compound & symmetry & case & theory & remark & result \\
\hline
silicon adatom on iridium (110) & - & - & transition-state theory on RPBE with PBEsol's prefactor & the same calculation in r2SCAN+rVV10 missed its lab check on barriers & site-to-site jump frequency per path along the second-easiest direction at 25 °C 7e-05 s⁻¹; site-to-site jump frequency per path along the second-easiest direction at 100 °C 0.15 s⁻¹; site-to-site jump frequency per path along the second-easiest direction at 250 °C 950 s⁻¹; site-to-site jump frequency per path along the second-easiest direction at 400 °C 120000 s⁻¹ \\
O vacancy with 2 La in place of 2 Hf beside it near the interface of amorphous HfO2 on monolayer WS2 & - & d$_{int}$ = 1.1 Å (in a-HfO$_{2}$, from interface #1) & HSE06+D3(BJ) & one site in one model; shallow levels aren't counted; a nearby site is lower; a lower state of another sort isn't counted & lowest-energy charge state when the Fermi level lies at the monolayer WS$_{2}$ valence-band edge 2 e; most stable charge state for E$_{F}$ at the CBM of single-layer WS$_{2}$ 0.00 e \\
SrF2 & Fm-3m & fluorite-type structure, in tension along [100], other stresses relaxed & r2SCAN meta-GGA & - & volume strain ε$_{V}$ in tension at ε = 1% 0.5 %; volume strain ε$_{V}$ in tension at ε = 2.5% 1.1 %; volume strain ε$_{V}$ in tension at ε = 5% 2.3 %; volume strain ε$_{V}$ in tension at ε = 7.5% 3.5 %; volume strain ε$_{V}$ in tension at ε = 10% 4.8 %; volume strain ε$_{V}$ in tension at ε = 12.5% 6.2 % \\
ZnO, layered hexagonal, buckling suppressed by constraint, cation-site dopants Li (8.33%) and Sc (8.33%) & - & fully relaxed, single Zn$_{40}$Li$_{4}$Sc$_{4}$O$_{48}$ SQS & r2SCAN+rVV10 & - & ECN of O 4.4; average bond length l$_{av}$ of O 2.025 Å \\
clean tantalum (110) surface & - & ordered monolayer of the carboxylic acid C12H25NO2 (R-COOH → RCOO* + ½ H2, R = 11-aminoundecyl), coverage 3.72 molecules nm⁻², 2 per surface cell & r2SCAN+rVV10 on rev-vdW-DF2 geometries & this kind of calculation missed its lab check; such changes were mostly too negative; a carboxylate has bent over, and binds through its carbon too & work function change upon coating -1.51 eV \\
Hf$_{0.5}$Zr$_{0.5}$O$_{2}$:(Y,V) in the polar Pca2₁ phase, on 9.38% and 9.38% of cation sites respectively & - & fully relaxed, single Hf$_{13}$Zr$_{13}$Y$_{3}$V$_{3}$O$_{64}$ SQS & DFT (PBEsol) & not checked against measurements; the polar phase is strongly distorted & ε$_{∞}$ (mean) 5.51 \\
Al$_{3}$Y & P6$_{3}$/mmc & site-exchange disorder, long-range order parameter S = 0.75, with 1 fully ordered and 0 fully disordered, static lattice, directionally averaged & PBEsol + Kubo-Greenwood & not checked against measurements; the lattice partly rebuilt itself on relaxing & ρ$_{0}$ 102 μΩ cm \\
PDMAT adsorption on bare Cu(100) & - & adsorbed as the whole molecule, 0.99 per square nanometre & r2SCAN+rVV10 & - & shortest adsorbate–surface H–Cu distance 2.09 Å; largest-magnitude change in Ta-N bond length on adsorption (signed) 0.024 Å; largest-magnitude change in C-H bond length on adsorption (signed) 0.018 Å \\